Formula & System & Functional & Remark & Result \\
\hline
the reaction Ru(EtCp)(dmpd)* → Ru(cyclo[C(CH2CH3)CCHCHCH])(dmpd)* + H* on Ru(10-15) & dmpd: 2,4-dimethylpentadienyl & r2SCAN+rVV10//rev-vdW-DF2 & the same calculation in rev-vdW-DF2 missed its lab check; the barrier may be far too high, as the path may not begin at the reactant's lowest pose; no saddle, as the path falls straight to the products & maximum energy along the proposed reaction path, relative to the adsorbed reactant 0.39 eV; top of the proposed energy profile, with the gas-phase reactant as the zero of energy -4.31 eV \\
hydroxylated α-Al2O3(0001), with 15.3 bridging OH per nm² & O atom (in a molecule with no bond to the surface; bonded to C and Si; one of 4 alike) of intact adsorbed Si(OEt)4, coverage 0.73 per nm² & PBEsol ΔSCF on r2SCAN+rVV10 geometries & its lab check passed, but had no case like this & O 1s BE (vs. E$_{vac}$ of the adsorbate-free surface, one-point calibration to experiment) 537.09 eV; O 1s binding energy shift relative to the substrate peak 2.75 eV \\
a-In–Ga–Zn–O with cation ratio In:Ga:Zn = 1:2:1 & 11 O atoms (those within 4 Å of the defect) at an O vacancy (charge 0; the missing O was bonded to 2 In and 1 Ga; nearest metals Zn at 1.5 Å, Ga at 1.8 Å, In at 2.2 Å, In at 2.4 Å and In at 3.7 Å) & r2SCAN & not checked against measurements; a learned potential made the glass & initial-state ⟨E$_B$(defect) − E$_B$(no defect)⟩ for the O 1s level of the same atoms 0.15 eV \\
a-In-Ga-O (cation ratio In:Ga = 1:2) & O atom (neighbours Ga at 2.02 Å (which has 4 O), In at 2.10 Å (5 O), Ga at 2.20 Å (5 O), In at 2.23 Å (5 O); 2.4 Å from the defect) at an O vacancy (charge 0; the missing O was bonded to 3 In and 1 Ga; nearest metals Ga at 1.8 Å, In at 2.0 Å, In at 2.0 Å, In at 2.8 Å and In at 3.6 Å) & r2SCAN with a full core hole & such values missed their lab check; a learned potential made the glass & oxygen K-edge absorption threshold shift ΔE relative to the same atom in the absence of the defect -0.43 eV; O K-edge NEXAFS centroid shift referenced to the same atom without the defect -0.36 eV \\